Simulation summary

Cd4SeS3 (space group P-43m)
functional: r²SCAN
energy of mixing from CdS and CdSe in the F-43m structure: 4.351 meV/atom